[DFT-LDA] Mg2LaTaO6 [R-3] (remark: doubtful): hole mass (harmonic mean over directions) = 2.554 m_e